{"formula": "LiSe", "sg": "Immm, orthorhombic", "xc": "r²SCAN", "ΔHf [eV per atom]": -0.99}
{"formula": "cubic perovskite yttrium orthoaluminate", "xc": "PBE0", "theoretical minimum vertical band gap [eV]": 5.818}